{"compound": "Si", "space_group": "Ia-3", "system": "+1% biaxial strain in the (001) plane", "method": "PBE", "frequency of the lowest Γ-point optical mode (negative values denote imaginary frequencies) [1/cm]": 154.5}